First-principles data

Task: estimate the r2SCAN+rVV10 result for the reaction Mo(CO)6 → Mo(CO)5* + CO* on bare Si-Co-Si-terminated CoSi₂(111) surface (1.10 nm² periodic slab model) (remark: other bonds change too).
Answer: Mo-C distance at the transition state (a bond that the reaction breaks) 2.86 Å, lower bound on the transition state's imaginary frequency 73 cm-1 and zero-point correction to the transition-state energy (relative to the separated reactants) 0.00 eV